First-principles data

ordered CsBa$_{0.25}$Sr$_{0.75}$AsO$_{3}$ (space group P3, No. 143) by r²SCAN → shear modulus 20 GPa, Young's modulus 49 GPa
HgSiF$_{6}$ (mercury(II) hexafluorosilicate) (space group R-3, No. 148) by r²SCAN → shear modulus 15 GPa, Young's modulus 39 GPa
TaVO5 (space group Pnma) by r2SCAN+D4 → shear modulus 47 GPa, Young's modulus 124 GPa
CoSbTe (space group Pmn2$_{1}$, No. 31) by r²SCAN → shear modulus 72 GPa, Young's modulus 174 GPa
PoTe (space group P-3m1, No. 164) by r2SCAN+rVV10 → shear modulus 16 GPa, Young's modulus 39 GPa
Fe$_{2}$Al$_{3}$Si (space group Fd-3m, No. 227) by r²SCAN → shear modulus 94 GPa, Young's modulus 229 GPa
SrCaLuInTe$_{4}$ (space group P2/m, No. 10) by r²SCAN → shear modulus 22 GPa, Young's modulus 54 GPa
Tl$_{4}$Ge$_{7}$S$_{3}$ (space group P-3m1, No. 164) by r2SCAN+rVV10 → shear modulus 22 GPa, Young's modulus 55 GPa